Calculated properties

When RbIF₆ in R-3m, #166 is calculated with PET-MAD-S 1.6 (machine-learned potential), the Hill-averaged shear modulus GH is 5.15 GPa, the polycrystalline Young's modulus (Hill) is 13.73 GPa, the elastic tensor component C11 is 28.84 GPa, the elastic tensor component C12 is 9.63 GPa, the elastic tensor component C13 is 6.12 GPa and the elastic tensor component C33 is 23.62 GPa.

We ran HISS on Cu₂Ni₃Co₅ in Amm2, #38 and found that its density of states within about 0.2 eV of the Fermi energy is 0.265 states/eV per atom, its spin polarization P close to the Fermi level is -29.69 % and its max. atomic spin moment ms is 2.217 μ_B.